compound & system & functional & remark & result \\
\hline
single F atom inserted into amorphous Ru37Ta37N26 & in one cell, at the most stable site, with nearby atoms Ta 2.11, Ta 2.20, Ta 2.23, N 2.31, Ta 2.69 Å away, without zero-point energy & RPBE on rescaled r2SCAN geometries & not checked against measurements; a learned potential made the glass & solution energy per atom at the most stable site relative to F2 gas -2.06 eV \\
an extra O atom in amorphous Ti35Al15N50 & in one cell, at the most stable site, with nearby atoms Al 1.76, Ti 1.93, Al 2.00 Å away, without zero-point energy & r2SCAN & not checked against measurements; a most stable site has a host atom moved to another place, and a lower one may have been missed; a learned potential made the glass & solution energy E_sol at the lowest-energy site (per atom, referenced to triplet O2 gas) -5.56 eV \\
an extra F atom in amorphous Ti47N33O20 & in one cell, at the most stable site, with nearby atoms Ti 2.07, Ti 2.15, Ti 2.17 Å away, without zero-point energy & PBEsol on rescaled r2SCAN geometries & not checked against measurements; the glass itself settled at a site, which makes this unsure; a most stable site has a host atom moved to another place, and a lower one may have been missed; a learned potential made the glass & solution energy per atom at the most stable site relative to F2 gas -4.79 eV \\
single N atom inserted into amorphous W36Si14N50 & in one cell, at the most stable site, with nearby atoms Si 1.69, W 1.87, W 2.17 Å away, without zero-point energy & RPBE on rescaled r2SCAN geometries & not checked against measurements; a learned potential made the glass & solution energy per atom at the most stable site relative to N2 gas -0.86 eV \\